First-principles data

We ran r²SCAN ΔSCF on r²SCAN+rVV10 geometries on a C atom (bonded to 3 H and C; C-C 1.53 Å) of intact adsorbed tBuNH2 on 0.25 ML O(fcc)/Ir(111)-(2×2) (adsorbed at a surface density of 0.98 × 10¹⁴ per cm²) (remark: not checked against measurements; the hole is probably overscreened in this small cell) and found that its core-level C 1s binding-energy shift (relative to C bonded to 3 H and C in gaseous tBuNH2, 1.53 Å from its heavy neighbour, after adding the adsorbate-free surface's work function) is 0.24 eV and its final-state (screening) part of the C 1s shift (relative to C bonded to 3 H and C in gaseous tBuNH2, 1.53 Å from its heavy neighbour, after adding the adsorbate-free surface's work function) is -1.42 eV. When the aqueous oxidation of the Si-H bond of Si(SiH3)3-H (a cluster model of silicon) by H2O2 (4 further explicit waters, etchant at 1 mol/L, multistep oxidation) is calculated with PBE0-D3(BJ)/SMD//B3LYP-D4 (remark: this method missed its lab check), the Gibbs energy barrier at 25 °C (largest rise from the reactants or any minimum reached first) is 131.2 kJ/mol and the log10 of the Eyring rate per bond in s⁻¹ (25 °C, 1 mol/L of etchant) is -10.2. When the (O_{N} + C_{B}) complex in c-BN (charge +1, C3v symmetry, atom: the defect's O, with 3 B as neighbours) is calculated with r²SCAN, the on-site force constant (stiffest axis, with all other atoms held) is 29.1 eV/Å², the on-site force constant (middle axis, with all other atoms held) is 28.6 eV/Å² and the on-site force constant (softest axis, with all other atoms held) is 23.3 eV/Å². When the etch step (*O)3Si(OH) + HCl(g) → (*O)2SiCl(OH) + *OH (HCl breaking the Si-O back bond) on amorphous SiO2 with 1.4 × 10¹⁴ free OH groups/cm² (at the silicon atom originally bound to oxygen at 1.62, 1.63, 1.65 and 1.66 Å, with the 1.66 Å bond being cleaved, 1.45 nm² slab model) is calculated with r²SCAN+rVV10 (remark: one patch of a glass that a learned potential made; one site of one small amorphous model; the surface is metastable, as it has a lower form; so low a frequency is only rough), the lower bound on the transition state's imaginary frequency is 180 cm-1. When interstitial F in B-Nb2O5 (C2/c) is calculated with HSE (remark: a lower state may be missing; the guest may have taken a host atom's site; a further charge may be stable; this method missed its lab check), the highest stable charge is 4 e. We ran RPBE//rev-vdW-DF2 on cyclo[CH2CH2CH2CH2CH2CH2](ads) → cyclo[CH2CH2CH2CH2CH2CH](ads) + H(ads) on Si-terminated C49-phase TiSi2(021) (axis convention a < c < b) and found that its energy of the transition state relative to the gas-phase reactant is 2.02 eV. We ran LAK on r²SCAN geometries on an In atom (bonded to 5 O; 3.89 Å from the defect) at an O vacancy (charge +2; the missing O was bonded to 1 In and 2 Ga; nearest metals Ga at 2.0 Å, In at 2.6 Å, Zn at 2.8 Å, Ga at 2.8 Å and Ga at 3.2 Å) in amorphous InGaZnO4 of low density (5.24 g/cm³) (remark: such values missed their lab check, which had only other elements; a learned potential made the glass; includes a lasting rearrangement of the glass) and found that its quadrupole coupling C_Q of ¹¹⁵In is 236 MHz. We ran LAK on r²SCAN geometries on an In atom (with a share of the trapped electrons; neighbours O at 2.07, 2.17, 2.48 and 2.62 Å; nearest metal In at 2.73 Å; 2.67 Å from the defect) at interstitial H (charge -1; as a hydroxyl; nearest metals Ga at 2.4 Å, Ga at 2.6 Å, Ga at 2.6 Å, In at 2.7 Å and In at 3.4 Å) in amorphous indium gallium oxide with an atomic In:Ga ratio of 1:1 (remark: such values missed their lab check, which had only other elements; a learned potential made the glass; metals trap two of the electrons, and in HSE06 such forms are almost never as stable as charge +1) and found that its quadrupole coupling C_Q of ¹¹⁵In is -485 MHz and its field-gradient asymmetry η is 0.66. We ran RPBE//r²SCAN+rVV10 on the etch step (*N)2(*NH)SiF + HCl(g) → (*N)(*NH)SiClF + *NH (HCl breaking the Si-N back bond (to *N)) on NH2/NH-terminated β-Si3N4(0001) (6.0 and 6.0 nm⁻², respectively) (in-plane supercell area: 1.50 nm2) (remark: not checked against measurements) and found that its reaction energy (from the separated reactants to the product) is 1.88 eV and its reaction energy (from the separated reactants to the product, at the best site found) is 0.99 eV. We ran HSE on a potassium atom occupying a zinc lattice site in MgSe₈Zn₇ (F4̄3m, no. 216) (ordered compound, not a random alloy, Wyckoff site 4b, 4 × Se at d_avg = 2.47 Å) (remark: may be too deep; a lower state may be missing; the host's gap may be too narrow; a less sure level; not checked against measurements) and found that its transition level above valence band (+1/0) is 0.24 eV, its transition level below conduction band (+1/0) is 2.26 eV, its transition level above valence band (0/-1) is 0.51 eV and its transition level below conduction band (0/-1) is 1.99 eV. When an O atom (bonded to 1 In and 2 Zn; 3.25 Å from the defect) at an O vacancy (charge 0; the missing O was bonded to 1 In, 1 Ga and 2 Zn; nearest metals Zn at 1.8 Å, In at 1.9 Å, Zn at 1.9 Å, Ga at 2.5 Å and Zn at 3.4 Å) in amorphous InGaZnO_x (In/Ga/Zn molar ratio 1/1/2) is calculated with r²SCAN (remark: such values missed their lab check; a learned potential made the glass), the quadrupole coupling C_Q of ¹⁷O is 4.42 MHz and the field-gradient asymmetry η is 0.59. When a Ga atom (bonded to 4 O; 3.50 Å from the defect) at an O vacancy with one H 2.2 Å away (charge -1; as H on metal; the missing O was bonded to 1 Ga and 3 Zn; the metals nearest to the vacant site are Ga at 1.5 Å, Zn at 1.7 Å, Zn at 1.8 Å, Zn at 2.0 Å and Ga at 3.3 Å) in amorphous gallium zinc oxide with an atomic Ga:Zn ratio of 1:1 is calculated with r²SCAN (remark: not checked against measurements; a learned potential made the glass; metals trap two of the electrons; without the cell's charged background, about 0.2 eV higher per unit of positive charge; with the core hole its sign may differ), the initial-state Ga 1s binding-energy shift (relative to its element's mean in the defect-free film) is 0.30 eV and the initial-state Ga 1s binding-energy shift (relative to the same atom without the defect) is 0.17 eV. We ran rev-vdW-DF2//r²SCAN+rVV10 on the reaction SiH3(g) + H* → SiH4(g) (abstraction by a radical) at a surface C atom on H-covered diamond(111) (0.88 nm² cell) (remark: not checked against measurements) and found that its adsorption energy before reaction (negative if bound) is -0.18 eV, its reaction energy (from the separated reactants to the separated products) is 0.44 eV, its reaction energy (from the separated reactants to the adsorbed products, before desorption) is 0.28 eV and its desorption energy of the gaseous product is 0.16 eV. When a C atom (bonded to 3 H and S) of intact adsorbed MeSH on bare anatase TiO2(101) (coverage 0.86 per nm²) is calculated with r²SCAN ΔSCF on r²SCAN+rVV10 geometries (remark: not checked against measurements), the core-level C 1s binding-energy shift (relative to C bonded to 3 H and S in gaseous MeSH) is -0.51 eV, the initial-state part of the C 1s shift (relative to C bonded to 3 H and S in gaseous MeSH) is 0.87 eV and the final-state (screening) part of the C 1s shift (relative to C bonded to 3 H and S in gaseous MeSH) is -1.38 eV. We ran HSE on the (Va_{Ga} + Zr_{Ga}) complex in beta-Ga2O3 (#12) (on the 4-fold O-coordinated Ga site (mean Ga–O 1.84 Å) and the 6-fold O-coordinated Ga site (mean Ga–O 2.00 Å), magnetic moment 1 μB in the -1 charge state and 0 μB in the -2 state, metastable configuration for charges -1 and -2) (remark: one charge is never the lowest (negative U); the host also self-traps holes; such barriers missed their lab check, and real ones can be far lower) and found that its Marcus capture barrier (hole capture at charge -2) is 0.14 eV. We ran optB86b-vdW on r²SCAN geometries on dissolved Ta in AuAl2 (Fm-3m) (rich limits set by the pure elements or spontaneous vacancies, ignoring other compounds) (remark: the same calculation in r2SCAN missed its lab check) and found that its equilibrium activation energy of diffusion by Al vacancies, from its most stable site (Au-rich) is 2.13 eV and its equilibrium activation energy of diffusion by Al vacancies, from its most stable site (Al-rich) is 2.79 eV.